crystal; symmetry; system; functional; remark; result
Rh(acac)(cod) adsorbed on Rh(111); -; acac: acetylacetonate, cod: 1,5-cyclooctadiene; detailed balance with unit sticking on r2SCAN+rVV10//rev-vdW-DF2; "the same calculation in rev-vdW-DF2 missed its lab check on binding energies; the slab's lower magnetic state isn't used"; "log10 of the desorption rate constant in s⁻¹ (200 °C) -16.0; log10 of the desorption rate constant in s⁻¹ (300 °C) -9.7; log10 of the desorption rate constant in s⁻¹ (400 °C) -5.3"
Bi single atom on suspended monolayer h-BN with a single V_N defect; -; -; RPBE on r2SCAN+rVV10 geometries; the same calculation in r2SCAN+rVV10 missed its lab check; "binding energy (at its deepest site, against the free atom, positive if bound) 2.75 eV; energy relative to the free atom (at the transition state for passing through) 5.09 eV; energy relative to an adatom on the pristine sheet (at its deepest site) -2.87 eV; energy relative to an adatom on the pristine sheet (at the transition state for passing through) 4.97 eV"
ZnGaInO4; P2/m; Ga on the Zn site complexed with a vacant In site, Ga and Zn ordered in rows, charge -1, spin 1/2, on the In site with 6 O at a mean 2.19 Å, about Cs symmetry, nucleus: In with 6 O at 2.10 to 2.27 Å, 2.22 Å from the atom with the most spin, mean of 2 alike; DD-PBE0 on HSE06 geometries; -; "quadrupole coupling eQVzz/h of ¹¹⁵In 154 MHz; net spin on the atom (in its Voronoi cell) -0.005 electrons"
CH3CHNCH3(ads) → CH3CNCH3(ads) + H(ads) on Si-terminated IrSi(011) (axes b < a < c); -; -; harmonic transition-state theory on RPBE//rev-vdW-DF2; -; "log10 of the forward rate constant in s⁻¹ (200 °C) 7.8; log10 of the forward rate constant in s⁻¹ (300 °C) 8.5; log10 of the forward rate constant in s⁻¹ (400 °C) 9.1; log10 of the backward rate constant in s⁻¹ (300 °C, per site at unit coverages) 5.9; log10 of the reaction probability per collision from the gas (300 °C) -3.1"
beta-Si3N4; P63/m; Nb-for-Si substitution, net spin 1 μB at charge -2 and 0 μB at charge -3; HISS; one charge is never the lowest (negative U); "mass-weighted displacement ΔQ between the charge states (-2/-3) 5.79 amu^½ Å; largest displacement of an atom between the charge states (-2/-3) 0.79 Å"
HCl on Si(100)-(2×1) with each dimer atom capped by a single H; -; coverage 0.85 per nm², intact; HSE06-D3//r2SCAN+rVV10; not checked against measurements; adsorption energy (negative if bound) -0.22 eV
alpha-AlF3 (01-12) slab with one surplus AlF3 formula unit on the surface; -; "ligand transfer F* + BCl3 → Cl* + BFCl2, which hands Cl to the added Al atom (originally bonded to 5 F; already with 2 Cl in place of as many F), 1.92 nm² cell"; transition-state theory on HSE06-D3(BJ)//r2SCAN+rVV10; "r2SCAN+rVV10 missed its lab check on barriers; a higher saddle may lie on the way; the barrier may be largely the molecule's release from another site"; "log10 of the rate of crossing the barrier in s⁻¹ (from the gas at 1 Torr, per free site, 150 °C) -4.8; log10 of the rate of crossing the barrier in s⁻¹ (from the gas at 1 Torr, per free site, 250 °C) -3.7; log10 of the rate of crossing the barrier in s⁻¹ (from the gas at 1 Torr, per free site, 350 °C) -2.9; log10 of the rate constant of crossing the barrier in s⁻¹ (from the adsorbed state, 150 °C) -4.0; log10 of the rate constant of crossing the barrier in s⁻¹ (from the adsorbed state, 250 °C) -0.6; log10 of the rate constant of crossing the barrier in s⁻¹ (from the adsorbed state, 350 °C) 1.6"
gas-phase oxidative addition of Si2H6 to Ru(C6H6) to form Ru(C6H6)(SiH3)2; -; -; ωB97X-D3(BJ); -; "Si-Si distance (reacting bond in the second reactant) 2.33 Å; Si-Si Mayer bond order (reacting bond in the second reactant) 0.95; Hirshfeld charge on the Si at the reaction site in the second reactant 0.2 e"